First-principles data

[r2SCAN+rVV10] NH2/NH-terminated β-Si3N4(0001) (6.0 NH2 nm⁻², 6.0 NH nm⁻²), band of the rock of NH2 bonded to Si (3 modes per cell) at the reacting site before the step N-H* + Si(nPr)Cl3 → N-Si(nPr)Cl2* + HCl, cell covering 1.5 square nanometres: share of the named motion in the band = 79 %
[r2SCAN+rVV10] α-cristobalite SiO2(101) surface with 4.9 single silanol groups per nm², band of the bend of OH bonded to Si (mixed with the Si-O stretch of OH bonded to Si; motion of the slab's own bonds; one mode per cell) at the reacting site before the step O-H* + Hf(NEt2)4 → O-Hf(NEt2)3* + HNEt2, cell covering 1.6 square nanometres: share of the named motion in the band = 61 %